Computed values

Q: What does GGA-PBEsol give for HgZn4S5 in R3m?
A: The theoretical E_g^dir is 0.835 eV.

Task: estimate the GGA-PBEsol result for the (001) face of ZrOS in P2_13, #198 (11.4 Å film).
Answer: theoretical E_g^dir 1.972 eV

Q: What does HSE06@PBE give for CdIn2Se4 in I-42m, #121?
A: The theoretical E_g^dir is 1.453 eV.
When CdIn2Se4 (β) is measured, the smallest direct gap is 1.49 eV (300 K, absorption).

Task: estimate the HSE06@PBE result for rock-salt BaO in Fm-3m.
Answer: theoretical E_g^dir 3.446 eV
In the lab, BaO (Fm-3m) shows a smallest direct gap of 3.98 eV (NaCl type, single crystal, 2 K, direct gap at X point).